{"compound": "interstitial O atom in the vicinity of the a-HfO2/a-Al2O3 interface", "system": "5.1 Å into the amorphous Al2O3 from interface 2, bonded to 2 O at charge +2, bonded to 3 Al at charge -2", "method": "r²SCAN", "remark": "one site in one model; the defect moves or rebonds away from this site; its depth differs with its charge; the same calculation in HSE06 missed its lab check", "effective correlation energy U_eff at charge state +1 [eV]": -0.44, "effective correlation energy U_eff at charge state 0 [eV]": 1.36}
{"compound": "O-site N near the a-Al2O3/a-In3GaZn2O8 interface", "system": "2.4 Å into the amorphous In3GaZn2O8 from interface 1, at a site bonded to 2 Ga + 1 Zn", "method": "HISS", "remark": "one site in one model; includes a wider rearrangement of the stack; not converged with the cell's size; the same calculation in HSE06 missed its lab check", "effective correlation energy U_eff at charge state +3 [eV]": -0.68, "effective correlation energy U_eff at charge state +2 [eV]": 0.73, "effective correlation energy U_eff at charge state +1 [eV]": -0.95, "effective correlation energy U_eff at charge state 0 [eV]": 1.22}
{"compound": "O vacancy near the interface of amorphous Al2O3 on monolayer MoS2", "system": "2.6 Å into the amorphous Al2O3 from interface 2, at a site bonded to 3 Al", "method": "HSE06+D3(BJ)", "remark": "one site in one model; a nearby site is lower; a lower state of another sort isn't counted; not converged with the cell's size; a lower structure may be missing; this method missed its lab check", "effective correlation energy U_eff at charge state +1 [eV]": 0.31}
{"compound": "H interstitial near the interface between HfO2/SiO2 and Si0.75Ge0.25(001) strained to Si", "system": "1.3 Å into the amorphous SiO2 from interface 1, the upper (001) face of Si0.75Ge0.25 against SiO2, bonded to 1 Si at charge +1, bonded to 1 Si at charge -1", "method": "TASK", "remark": "one site in one model; its rebonding leaves an atom further out short of a bond; not converged with the cell's size; the same calculation in HSE06 missed its lab check", "effective correlation energy U_eff at charge state 0 [eV]": -0.40}
{"compound": "interstitial O near the interface of amorphous SiO2 on amorphous InGaZnO4", "system": "1.8 Å into the amorphous SiO2 from interface 1, bonded to 2 Si at charge +2, bonded to 2 Si at charge -2", "method": "r²SCAN", "remark": "one site in one model; includes a wider rearrangement of the stack; the defect moves or rebonds away from this site; not converged with the cell's size; the same calculation in HSE06 missed its lab check", "effective correlation energy U_eff at charge state 0 [eV]": 1.12}
{"compound": "Ga-on-Al substitution close to the Al2O3/Al0.25Ga0.75N(0001) heterointerface", "system": "1.7 Å into the amorphous Al2O3 from interface 1, the Ga face, (0001), of Al0.25Ga0.75N against Al2O3, at a site bonded to 5 O", "method": "HISS", "remark": "one site in one model; the same calculation in HSE06 missed its lab check", "effective correlation energy U_eff at charge state -1 [eV]": -1.18}
{"compound": "oxygen vacancy near the a-La2O3/a-HfO2 interface", "system": "0.5 Å into the amorphous HfO2 from interface 1, at a site bonded to 2 Hf + 2 La", "method": "TASK", "remark": "one site in one model; the same calculation in HSE06 missed its lab check", "effective correlation energy U_eff at charge state 0 [eV]": 0.38, "effective correlation energy U_eff at charge state -1 [eV]": 0.37}
{"compound": "Na_i near the SiO2/Si3N4 interface", "system": "4.4 Å into the amorphous Si3N4 from interface 2, bonded to 4 N at charge +1, bonded to 4 N at charge -1", "method": "TASK", "remark": "one site in one model; the same calculation in HSE06 missed its lab check", "effective correlation energy U_eff at charge state 0 [eV]": -1.55}
{"compound": "interstitial O in amorphous In-Ga oxide (In:Ga = 2:1)", "system": "at a site where it rests at charge 0 as a peroxide ion, with O bonded to Ga at 2.14 Å, In at 2.24 Å, In at 2.44 Å, and O bonded to Ga at 2.05 Å, In at 2.23 Å, In at 2.40 Å, In at 2.63 Å", "method": "DD-PBE0", "remark": "a learned potential made the glass; not checked against measurements, and a related check on crystals missed; a single hole may be bound too weakly; one site in one model; a lower form of another sort isn't counted", "correlation energy U [eV]": -0.45}
{"compound": "an O vacancy near the interface of orthorhombic Hf0.5Zr0.5O2(100) on amorphous Al2O3", "system": "2.3 Å into the amorphous Al2O3 from interface 1, at a site bonded to 3 Al", "method": "HSE", "remark": "one site in one model; a lower structure may be missing; this method missed its lab check", "effective correlation energy U_eff at charge state +1 [eV]": -1.01}
{"compound": "near-interfacial C_i defect in the SiO2-on-Si(001) structure (model #2)", "system": "1.3 Å into the Si from interface 1, bonded to 3 Si at charge +1, bonded to 3 Si at charge -2", "method": "r²SCAN", "remark": "one site in one model; includes a wider rearrangement of the stack; the defect moves or rebonds away from this site; the same calculation in HSE06 missed its lab check", "effective correlation energy U_eff at charge state 0 [eV]": 1.27}
{"compound": "near-interface O interstitial in the m-HfO2(001)/a-SiO2 stack", "system": "2.2 Å into the monoclinic HfO2 from interface 1, bonded to 2 Hf + 1 O at charge +2, bonded to 2 Hf + 1 Si at charge -2", "method": "r²SCAN", "remark": "one site in one model; the defect moves or rebonds away from this site; not converged with the cell's size; its depth differs with its charge; the same calculation in HSE06 missed its lab check", "effective correlation energy U_eff at charge state +1 [eV]": 0.71, "effective correlation energy U_eff at charge state 0 [eV]": 0.23, "effective correlation energy U_eff at charge state -1 [eV]": -0.31}
{"compound": "a Ga vacancy near the interface of pseudomorphic Al0.5Ga0.5N on GaN(0001)", "system": "1.6 Å into the Al0.5Ga0.5N from interface 1, the Ga face, (0001), of GaN against Al0.5Ga0.5N, at a site bonded to 4 N", "method": "HISS", "remark": "one site in one model; the same calculation in HSE06 missed its lab check", "effective correlation energy U_eff at charge state -1 [eV]": 0.50, "effective correlation energy U_eff at charge state -2 [eV]": 0.48}